{"compound": "monoclinic HfO2", "space_group": "P21/c", "system": "Mn on Hf's site, net spin 4 μB at charge -1 and 5 μB at charge -2", "method": "DD-r2SCAN", "remark": "such values missed their lab check", "emission linewidth at 0 K for electron capture by the -1 charge state [eV]": 0.67}